Calculated properties

Formula; Space group; Functional; Remark; Formation energy from the elements [eV per atom]
HfZrGe2O8; P2; DFT-PBEsol; doubtful: it includes the strain energy of another functional's geometry; -2.55
Be₁₅Zr₆Ni₈; Fm3̄m, no. 225; DFT-PBE; -; -0.39
TiIrCo₂; P4/mmm, no. 123; DFT-PBEsol; -; -0.45
Sr₂TiNbSe₆; P4/mmm, no. 123; SevenNet-0 (machine-learned potential); -; -1.21
Ta₂MnB₂; P4/mbm, no. 127; DFT-PBE; -; -0.69
MnGeVO4; I212121; PBE+U; -; -2.13
Li₄NbAg₃O₈; C2/m, no. 12; DFT-r2SCAN; doubtful: it includes the strain energy of another functional's geometry; -1.40
ordered Ca₀.₅Sr₀.₅MnO₃; P4/mmm, no. 123; DFT (LDA); not the ground state; -2.71
MgGeSi2O6; R3; DFT (LDA); doubtful: it includes the strain energy of another functional's geometry; -2.61
AlNbO₄; P1̄, no. 2; DFT (LDA); doubtful: it includes the strain energy of another functional's geometry; -3.13
PdNiSi; P6̄2m, no. 189; DFT (LDA); -; -0.71
NbMoO5; I4mm; DFT-PBEsol; -; -2.23